DFT results

Ba2Pd3AuSb4 in P-4m2, No. 115
functional: r2SCAN+rVV10
perceptual lightness L*: 69
a* (CIELAB colour): 7
CIELAB yellow-blue coordinate b*: 3
metric chroma C*ab: 8

Ba2Pd6SbAs in R-3m
functional: r2SCAN
perceptual lightness L*: 75
a* (CIELAB colour): -2
CIELAB yellow-blue coordinate b*: 3
metric chroma C*ab: 4

MgIn8Sn2 in C2/m, No. 12
functional: r2SCAN
perceptual lightness L*: 91
a* (CIELAB colour): 0.00
CIELAB yellow-blue coordinate b*: 0.00
metric chroma C*ab: 0.00

SrRh5As2 in Immm
functional: r2SCAN
perceptual lightness L*: 80
a* (CIELAB colour): -1
CIELAB yellow-blue coordinate b*: 3
metric chroma C*ab: 3

TiGa6 in P6_3/mmc, No. 194
functional: r2SCAN
perceptual lightness L*: 83
a* (CIELAB colour): -2
CIELAB yellow-blue coordinate b*: 2
metric chroma C*ab: 3

Pt3AuO6 in Cmmm, No. 65
functional: r2SCAN
perceptual lightness L*: 66
a* (CIELAB colour): 12
CIELAB yellow-blue coordinate b*: -1
metric chroma C*ab: 12

Ca2Pt4AlGe3 in P-4m2
functional: r2SCAN
perceptual lightness L*: 81
a* (CIELAB colour): 1
CIELAB yellow-blue coordinate b*: 10
metric chroma C*ab: 10

CrAlSi in Fdd2, No. 43
functional: r2SCAN
perceptual lightness L*: 71
a* (CIELAB colour): 2
CIELAB yellow-blue coordinate b*: 1
metric chroma C*ab: 2